Computed values

compound & symmetry & method & density ρ [g/cc] & energy relative to competing phases [meV per atom] & cohesive energy [eV atom⁻¹] \\
\hline
ordered Cs0.25Rb0.75CdCl3 & Pm, #6 & r²SCAN+rVV10 & 3.86 & 5 & 3.03 \\